DFT results

Compound & Case & Functional & Remark & Result \\
\hline
otherwise H-covered Si(110) & reaction Si3H8(g) → Si3H7* + H* (dissociative adsorption) at two bonded surface atoms (bare Si and bare Si), 1.25 nm² cell & transition-state theory on r²SCAN+rVV10 & this method missed its lab check on barriers & common logarithm of the rate coefficient in s⁻¹ for reaction from the adsorbed state at T = 800 °C 10.2; common logarithm of the rate coefficient in s⁻¹ for reaction from the adsorbed state at T = 1000 °C 10.5 \\
Si$_{0.5}$Ge$_{0.5}$ (001) 2x1, clean, fully strained to Si, in-plane strain −2.0% & reaction SiH3CH3(g) → SiH2CH3* + H* (dissociative adsorption) at the two atoms of one dimer (bare Si and bare Si), A = 2.36 nm² per surface cell & transition-state theory on HSE06-D3(BJ)//r²SCAN+rVV10 & r2SCAN+rVV10 missed its lab check on barriers; one random arrangement of the alloy & log10 of the rate coefficient in s⁻¹ for crossing the barrier out of the adsorbed state at 800 °C 10.4; log10 of the rate coefficient in s⁻¹ for crossing the barrier out of the adsorbed state at 1000 °C 10.7 \\
α-cristobalite SiO2(101) with 4.9 single silanols per nm² & etch step (*O)3SiH + HF(g) + H2O(g) → (*O)3SiF + H2(g) + H2O(g) (HF replacing H, with H2O as the proton's relay), 1.63 nm² cell & transition-state theory on HSE06-D3(BJ)//r²SCAN+rVV10 & r2SCAN+rVV10 missed its lab check on barriers & common logarithm of the rate coefficient in s⁻¹ for crossing the barrier from the adsorbed state at 25 °C -12.1; common logarithm of the rate coefficient in s⁻¹ for crossing the barrier from the adsorbed state at 250 °C -2.0; common logarithm of the rate coefficient in s⁻¹ for crossing the barrier from the adsorbed state at 600 °C 3.2 \\